Calculated properties

We ran r2SCAN+U on a neutral Ni-site vacancy in orthorhombic nickel arsenate [Cmce, #64] (Ni-rich conditions) and found that its formation enthalpy is 5.4 eV.